r2SCAN+U run on K₂NpPuBr₈ [No. 2] finished: occupation n_5f per Pu atom = 5.3, occupied Pu 5f band center relative to the valence band maximum = -1.02 eV, occupation n_4p per Br atom = 5.4, occupied Br 4p band center relative to the valence band maximum = -2.25 eV
r2SCAN+rVV10 run on InSb₂Se₃ [No. 164] finished: occupation n_5s per In atom = 1.0, barycentre of the filled part of the In 5s band referenced to the Fermi energy = -6.60 eV, occupation n_5p per In atom = 1.6, occupation n_5s per Sb atom = 1.9, barycentre of the filled part of the Sb 5s band referenced to the Fermi energy = -9.16 eV, occupation n_5p per Sb atom = 2.8
r2SCAN+rVV10 run on Rb₃InBr₄ [No. 139] finished: occupation n_4p per Rb atom = 6.0, occupied Rb 4p band center relative to the valence band maximum = -10.44 eV, occupation n_5s per In atom = 1.9, occupied In 5s band center relative to the valence band maximum = -2.79 eV, occupation n_5p per In atom = 0.8, occupation n_4p per Br atom = 5.7
r2SCAN+rVV10 run on CsMgAuS₂ [No. 67] finished: occupation n_5p per Cs atom = 6.0, occupied Cs 5p band center relative to the valence band maximum = -8.34 eV, occupation n_5d per Au atom = 9.6, occupied Au 5d band center relative to the valence band maximum = -3.20 eV, occupation n_3p per S atom = 5.2, occupied S 3p band center relative to the valence band maximum = -2.38 eV
r2SCAN+U run on BaGdFe₂O₅ [No. 51] finished: occupation n_3d per Fe atom = 6.0, occupied Fe 3d band center relative to the valence band maximum = -4.81 eV, occupation n_2p per O atom = 5.1, occupied O 2p band center relative to the valence band maximum = -3.61 eV
DFT (r2SCAN) run on K2MnRh2S6 [C2/m] finished: occupation n_3p per S atom = 4.7, occupied S 3p band center relative to the valence band maximum = -2.99 eV
r2SCAN+rVV10 run on SrY₂Se₄ [No. 62] finished: occupation n_4d per Y atom = 1.8, occupation n_4p per Se atom = 4.9, occupied Se 4p band center relative to the valence band maximum = -1.95 eV
r2SCAN+U run on Ca4Mn4O11 [P21] finished: occupation n_3d per Mn atom = 4.9, occupied Mn 3d band center relative to the valence band maximum = -3.80 eV, occupation n_2p per O atom = 5.1, occupied O 2p band center relative to the valence band maximum = -2.64 eV
DFT (r2SCAN) run on Zr₄Rh₃Ge [No. 6] finished: occupation n_4p per Ge atom = 3.1, barycentre of the filled part of the Ge 4p band referenced to the Fermi energy = -3.09 eV
DFT (r2SCAN) run on La2Cu4GaAl [P-3m1] finished: occupation n_5d per La atom = 2.2, barycentre of the filled part of the La 5d band referenced to the Fermi energy = -2.05 eV, occupation n_4f per La atom = 0.2, barycentre of the filled part of the La 4f band referenced to the Fermi energy = -1.83 eV, occupation n_3d per Cu atom = 9.7, barycentre of the filled part of the Cu 3d band referenced to the Fermi energy = -3.42 eV
DFT (r2SCAN) run on La₂MgSnO₆ [No. 148] finished: occupation n_5d per La atom = 1.2, occupied La 5d band center relative to the valence band maximum = -2.08 eV, occupation n_4f per La atom = 0.2, occupied La 4f band center relative to the valence band maximum = -1.33 eV, occupation n_5s per Sn atom = 0.6, occupied Sn 5s band center relative to the valence band maximum = -5.96 eV
DFT (r2SCAN) run on BaMg₃Zn₂ [No. 191] finished: occupation n_5p per Ba atom = 6.0, barycentre of the filled part of the Ba 5p band referenced to the Fermi energy = -13.78 eV, occupation n_3d per Zn atom = 10, barycentre of the filled part of the Zn 3d band referenced to the Fermi energy = -7.39 eV